First-principles data

- tetragonal Ca₂MgCu₄ (I4/mcm, No. 140), Cd dopant on a Mg site (Cd_Mg), on 1 of 4 sublattice sites: DFT-PBEsol density of states within about 0.4 eV of the Fermi level 0.463 states/eV per atom
- hexagonal Sc₃RhIn₃Sn₂ (P6̄2m, No. 189), (101̄0) slab, 19.0 Å thick layer: r²SCAN+SOC (remark: doubtful: it includes the strain energy of another functional's geometry) surface energy 0.8 J/m2
- hexagonal SrAu₄Zn₆ (P6̄m2, No. 187): DFT-r2SCAN density of states within about 0.4 eV of the Fermi level 0.354 states/eV per atom
- monoclinic Bi₃SeS₃ (P2₁/m, No. 11), (010) slab, 3.8 Å thick layer: DFT-PBEsol (remark: doubtful) density of states within about 0.2 eV of the Fermi level 0.312 states/eV per atom
- trigonal Cs₂PbCl₆ (P3̄m1, No. 164), (101̄0) slab, 12.6 Å thick layer: DFT-PBEsol ionization energy 6.4 eV
- tetragonal MoCuAl₄ (P4/mmm, No. 123): PBEsol+DMFT largest lasting moment of a d shell in the paramagnet 0.259 μB, largest instantaneous moment of a d shell 1.803 μB
- monoclinic Ni₇Si₃ (C2/m, No. 12), (100) slab, 17.9 Å thick layer: DFT-r2SCAN work function 4.8 eV
- tetragonal Sr₂CoTcO₆ (I4/m, No. 87): DFT-PBEsol (remark: not the ground state; without LO-TO splitting) top optical phonon 704 cm-1